Simulation summary

orthorhombic TiIrGe(201) surface [Pnma, No. 62] by r²SCAN (remark: perhaps lowered by a distortion) => surface energy per unit area 1.87 J m-2
orthorhombic CdGeAsP(102) surface [I2₁2₁2₁, No. 24] by r²SCAN => surface energy per unit area 0.65 J m-2
tetragonal SrSc₂O₂(105) surface [I4/mmm, No. 139] by r²SCAN+rVV10 (remark: perhaps lowered by a distortion) => surface energy per unit area 0.80 J m-2
monoclinic Sc₄GeTe₄(001) surface [C2/m, No. 12] by r²SCAN => surface energy per unit area 0.27 J m-2